Simulation summary

Li2TlAsI6 in R-3 by MACE-MPA-0 (machine-learned potential) => lowest zone-center optical phonon frequency (negative if imaginary) 24.67 cm-1
Co4Cu3Ni in Immm by SevenNet-l3i5 (machine-learned potential) => lowest zone-center optical phonon frequency (negative if imaginary) 135.8 cm-1